When a neutral In-on-Ru antisite defect (next to 6 In and 3 La) in LaRuIn (space group #157) (27-atom cell) is calculated with HSE06, the density of states within about 0.4 eV of the Fermi energy is 0.552 states/eV per atom.
When the (101) surface plane of CsHS (space group #87) (6.0 Å film) is calculated with AM05, the theoretical Eg is 3.65 eV.
We ran HSEsol on NbW4Mo5 (space group #123) and found that its density of states within about 0.2 eV of the Fermi energy is 0.475 states/eV per atom.
We ran r²SCAN+rVV10+SOC on P incorporated on the Se sublattice (site 2 of 2) in Sn6Sb2TeSe3 (space group #2) (1 in 9) (remark: doubtful: it includes the strain energy of another functional's geometry) and found that its substitution energy is 0.91 eV.
When a neutral Al-on-Fe antisite defect in ordered FeGa0.5Al0.5 (space group #123) (32-atom cell, from the pure elements) is calculated with PET-OMat-S (machine-learned potential), the E_form is 0.69 eV.
We ran HSE06 on Ni incorporated on the Si sublattice in Sc4SiTe3 (space group #139) (1 in 4) and found that its density of states within about 0.4 eV of the Fermi energy is 0.331 states/eV per atom.
We ran rMS-RPBEl on a 2D sheet of GeSeTe (space group #156) (1 layer) (remark: doubtful) and found that its electron work function is 5.05 eV.
When Pt substituting for Ag in Sc2AgAl2 (space group P4/mbm) (1 in 6) is calculated with r2SCAN, the density of states within about 0.4 eV of the Fermi energy is 0.657 states/eV per atom.